Calculated properties

According to DFT-LDA, Cd5SSeTe3 (space group R3m) (remark: doubtful: it includes the strain energy of another functional's geometry) has an E$_f$ of -0.31 eV atom⁻¹.
At the PET-OMAD-S (machine-learned potential) level, PtAg$_{15}$ (space group P$\bar{6}$m2) shows an elastic stiffness coefficient c$_{44}$ of 36.18 GPa, a VRH Poisson's ratio of 0.345, an isotropic aggregate V$_P$ of 3.945 km/s, a polycrystalline transverse sound velocity of 1.919 km/s and a Debye temperature (elastic) of 252.1 K.
According to PBEsol+SOC, VTe (space group Cmcm) has a magnetic moment of 0.00 μB/atom.
At the AM05 level, TaNbTe8 (space group P422) shows a cell volume per atom of 29.0 A^3/atom.
According to MACE-MPA-0 (machine-learned potential), ordered InTe$_{0.5}$Se$_{0.5}$ (space group Fmmm) ((010) biaxial strain, ε = -1.5%) has a cell volume per atom of 31.5 A^3/atom.
According to PET-OMat-S (machine-learned potential), Sc$_5$Ag$_4$Tl (space group P4/mmm) has an incompressibility of 74 GPa.
According to DFT-LDA, In$_3$Ga$_3$P$_2$As$_4$ (space group P3m1) (remark: doubtful: the gap is so narrow that the bands may be crossed or inverted) has a calculated E$_g$^dir of 0.041 eV.
According to DFT (PBEsol), CrNi6Sn (space group P4/mmm) has a unit cell dimension a of 3.590 Å, a c-axis lattice parameter of 7.155 Å, a ρ of 9.416 g/cm³, an avg. NN distance r$_{NN}$ of 2.470 Å, a d$_{min}$(Ni–first shell) of 2.447 Å and a distance from Ni to its farthest first-shell neighbor of 2.624 Å.
According to DFT-LDA, NiBiNO (space group P4/nmm) has a calculated VBM–CBM gap of 0.00 eV.
At the PBEsol+DMFT level, D019 Fe$_3$Ga ((0001) biaxial strain, ε = -1.5%) shows a highest long-lived on-site d-electron moment in the paramagnetic (PM) phase of 1.403 Bohr magnetons, a largest instantaneous d-shell moment m$_{inst}$ of 2.152 Bohr magnetons and a mass enhancement m*/m of 3.591.
At the rev-vdW-DF2 level, Ti$_2$WC$_2$ (space group P4/mbm) (remark: doubtful: it includes the strain energy of another functional's geometry) shows an E$_f$ of -0.43 eV atom⁻¹.
According to B3LYP, Ge2As2Te5 (space group P-3m1) (+0.5% uniaxial strain along [0001]) has a calculated E$_g$^dir of 1.124 eV.
At the HISS level, U3Si2C2 (space group I4/mmm) shows a magnetic moment of 0.79 μB/atom.
According to SevenNet-l3i5 (machine-learned potential), LiScTi$_2$O$_6$ (space group R3) has an incompressibility of 127 GPa.
At the DFT (r2SCAN) level, TiNbSi$_2$As$_2$ (space group P4mm) shows a cell volume per atom of 15.9 A^3/atom.
At the M08-SO level, MgAg$_2$SiTe$_4$ (space group I$\bar{4}$2m) (uniaxial strain ε = -1.5% along [110]) shows a calculated E$_g$^dir of 2.977 eV.
At the MS0 level, Na$_2$HI (space group P4/mmm) shows an electron effective mass m* of 0.44 m_0.
At the hybrid DFT (HSE06) level, CaGeCl$_4$ (space group C2/m) (lattice fixed to that of CaSnCl$_4$) shows a calculated VBM–CBM gap of 3.84 eV.
According to PBEsol0, antiperovskite Y$_3$TlC has a calculated VBM–CBM gap of 0.00 eV.
At the mTASK level, Pb$_2$ZnS$_2$Se (space group Cmc2$_1$) shows a calculated E$_g$^dir of 2.884 eV.
At the DFT (PBEsol) level, ZrHf$_4$Co (space group P4/mmm) (uniaxial strain ε = +1.2% along [001]) shows a near-Fermi-level density of states (DOS, window half-width ≈ 0.2 eV) of 1.054 states/eV per atom, a strain energy of 0.856 meV atom⁻¹ and a uniaxial stress (+ tensile, − compressive) of 1.000 GPa.
At the N12-SX level, MnSnCl$_6$ (space group P312) (lattice fixed to that of MgSnCl$_6$) shows a calculated VBM–CBM gap of 1.88 eV.
According to r2SCAN+SOC, Ba$_2$PtO$_2$F$_2$ (space group I4/mmm) has a near-Fermi-level density of states (DOS, window half-width ≈ 0.2 eV) of 0.220 states/eV per atom.
At the DFT (r2SCAN) level, PrNiSi (space group I4$_1$md) shows a cell volume per atom of 19.5 A^3/atom.